Calculations on Bi₂SrTe₄ (R3̄m, no. 166) with hybrid DFT (HSE06) yield a net magnetic moment μ of 0.00 μ_B/atom.